DFT results

hafnon (HfO₄Si), substitutional zinc impurity at the hafnium site, charge -2, atom: Si with 4 O at 1.60 to 1.64 Å, 3.0 Å from the defect
functional: HSE06 ΔSCF on r2SCAN geometries
remark: such values missed their lab check; the frozen core may make Si's shifts 10 to 20% too large
Si 2p core-level shift relative to the perfect crystal: -1.00 eV

O vacancy near the interface between amorphous Al₂O₃ and bixbyite In₂O₃(001), Al₂O₃ on top, 1.9 Å into the amorphous Al2O3 from interface 2, at a site bonded to 3 Al
functional: hybrid DFT (HSE06)
remark: one site in one model; this method missed its lab check
A_iso(27Al) of the atom with the highest spin population, q = +1: 701.4 MHz

surface reaction CH₂NC(a) → CH₂(a) + CN(a) over Ni-terminated Ni₂Si(100) (δ phase, axes b < a < c)
functional: rev-vdW-DF2
remark: this method missed its lab check
activation energy (E_a) relative to the adsorbed reactant state: 0.73 eV

bare W(110) surface, reaction SiH(NMe2)3 → Si(NMe2)3* + H* (SiH(NMe2)3 = tris(dimethylamino)silane) at a full inhibitor layer of aniline (bound by aniline → C6H6N* + ½ H2; 2.0 per nm²), 1.48 nm² cell
functional: rev-vdW-DF2//r2SCAN+rVV10
remark: not checked against measurements
E_TS relative to the separated reactants: -0.19 eV
reaction energy before product desorption, relative to the separated reactants: -0.63 eV

LaRhZn in Pnma, #62, r2SCAN structure, axes b < a < c
functional: r2SCAN + spin-orbit coupling
mean Fermi velocity v_F: 3.70 ×10⁵ m/s

gas-phase dissociation InMe2(CH2Ph) → InMe2 + CH2Ph
functional: r2SCAN-D4//ωB97X-D3(BJ)
remark: not checked against measurements
BDE at 0 K: 1.96 eV

hydrogen-covered 2×1 germanium (001) surface, band of the antisymmetric Ge-H stretch of GeH2 bonded to two Ge (2 modes per cell) at the reacting site before the step H* + H* → H2(g) (with both atoms from the first of two neighbouring top atoms that aren't dimerised (GeH-H and GeH-H); each site atom also has an outer H), 2.6 nm² cell
functional: r2SCAN+rVV10
d_avg of the bonds involved in the stretching mode: 1.535 angstrom
k_∥ (Cartesian, interatomic, along the bond): 15.4 eV/Å²

a Si dangling bond (backed by three C) near the interface of SiO2 on the polar faces of 4H-SiC, 0.8 Å into the 4H-SiC from interface 1, the Si face, (0001), of 4H-SiC against SiO2, total charge 0, reaction: Si-H + H2O → Si-OH + H2
functional: r2SCAN+rVV10
remark: one path at one site in one model; not checked against measurements
energy barrier from the initial state to the transition state: 1.89 eV
energy of the transition state relative to the final state: 1.98 eV
reaction energy, ΔE: -0.09 eV

gaseous SbCl2Br⁺, doublet, cation of: bromodichloroantimony
functional: ωB97X-D3(BJ)
ω_harm (mode 1 of 6, numbered by increasing wavenumber): 93 1/cm
ω_harm (mode 2 of 6, numbered by increasing wavenumber): 110 1/cm
ω_harm (mode 3 of 6, numbered by increasing wavenumber): 128 1/cm
ω_harm (mode 4 of 6, numbered by increasing wavenumber): 289 1/cm
ω_harm (mode 5 of 6, numbered by increasing wavenumber): 424 1/cm
ω_harm (mode 6 of 6, numbered by increasing wavenumber): 436 1/cm

the reaction COH* → CO* + H* on Rh(111)
functional: rev-vdW-DF2
remark: not checked against measurements
reaction energy with each species adsorbed separately: -0.71 eV

beta-Ga₂O₃ (C2/m) containing 3.2×10²¹ tungsten atoms per cubic centimeter in place of 8.33% of its gallium atoms, periodic array of neutral dopants, site beside 6 O, at the undoped r2SCAN lattice, site symmetry m, no spin-orbit coupling
functional: DFT (r2SCAN)
remark: the same calculation in HSE06 missed its lab check; dopant states pin the Fermi level, so the carrier count is an estimate
a-axis optical mass m*_opt (undoped host, rigid bands, same electron concentration): 0.318 m0
b-axis optical mass m*_opt (undoped host, rigid bands, same electron concentration): 0.318 m0
m*_opt ⊥ ab (rigid-band model of the undoped host at the same electron density): 0.306 m0

4H-CSi, substitutional fluorine impurity at the carbon site, on the quasi-cubic site of C, net spin 0 μB at charge +3 and 1 μB at charge +2, in a metastable form at charge +3
functional: HSE06 + one-dimensional multiphonon theory
remark: one charge is never the lowest (negative U); the repulsion is overstated; such values missed their lab check badly, and real capture can be far faster
direct non-radiative multiphonon capture cross-section for holes at room temperature, defect initially in charge state +2: 1.3e-21 cm²
direct non-radiative multiphonon capture cross-section for holes at 150 K, defect initially in charge state +2: 3.4e-23 cm²
direct non-radiative multiphonon capture cross-section for holes at 450 K, defect initially in charge state +2: 8.4e-21 cm²
hole trapping coefficient at room temperature via direct multiphonon emission, trap charge state +2 prior to capture: 1.2e-14 cm³/s
E_a(σ_p) near 300 K, q = +2 before capture: 0.12 eV

the aqueous oxidation of the Si-Ge bond of Si(GeH3)2(OH)-GeH3 (a cluster model of SiGe) by peracetic acid, 3 further explicit waters, etchant at 1 mol/L, multistep oxidation
functional: ωB97M-V/SMD//B3LYP-D4
remark: this method missed its lab check
electronic energy of the reactant complex relative to the isolated reactants: -43.1 kJ/mol
electronic energy ΔE of transition state 1 (2 hydrogen transfers and Si–O bond formation) referenced to the free reactants: 17.5 kJ/mol
electronic energy of the intermediate adduct with respect to the isolated reactants: 9.6 kJ/mol
electronic energy of the second transition state relative to the separated reactants (Ge-O forms, Si-Ge breaks and O-O breaks): 23.4 kJ/mol
E_el(product complex) − E_el(separated reactants): -497.7 kJ/mol

amorphous In-Ga-Zn oxide (In:Ga:Zn = 4:1:1), Zn atom (neighbours O at 1.86, 1.93, 1.97 and 2.24 Å; nearest metal Zn at 2.99 Å; 4.04 Å from the defect) at interstitial H (charge 0; as H on metal; nearest metals Zn at 1.8 Å, Zn at 2.3 Å, Zn at 2.3 Å, Ga at 2.3 Å and Ga at 2.5 Å)
functional: DFT (r2SCAN)
remark: a learned potential made the glass; the structure isn't a minimum in HSE06; this form is never the stable one in HSE06
s-projected atomic spin population (PAW sphere): -0.001 electrons
p-orbital spin population in the atom's PAW sphere: 0.004 electrons
net spin of d character in the atom's projector augmented-wave sphere: 0.009 electrons

the gas-phase dissociative ionization e⁻ + AlMe3(NMe3) → AlMe2(NMe3)⁺ + CH3 + 2 e⁻
functional: ωB97M-V//ωB97X-D3(BJ)
remark: not checked against measurements
0 K thermochemical limit for the reaction: 8.32 eV

solid Al2(tBu)4(CH5N2)2 (CH5N2 has SMILES C[N-]N), molecular crystal, space group P21/c, 2 formula units per primitive cell, an ordered model of a disordered crystal
functional: rev-vdW-DF2
average aluminum–nitrogen bond length: 1.951 angstrom
average aluminum–carbon bond length: 2.022 angstrom
shortest intermolecular carbon–hydrogen contact distance: 2.83 angstrom
shortest nonbonded H...H distance between molecules: 2.30 angstrom
shortest nonbonded C...C distance between molecules: 3.48 angstrom